{"formula": "Si(111) slab with H atoms on the remaining surface sites", "case": "band of the rock of GeH3 bonded to Si (mixed with the motion of the slab's own bonds; 2 modes per cell) at the reacting site after the step GeH4(g) → GeH3* + H* (at two neighbouring top atoms (bare Si and bare Si)), 1.2 nm² cell", "xc": "r²SCAN+rVV10", "remark": "not checked against measurements; this method's intensities are noisy on Si and Ge, and weak ones by twofold or more; the product may have lower forms; less sure, as it couples to atoms that were held", "surface-normal component of the infrared intensity per cell [km/mol]": 0.2}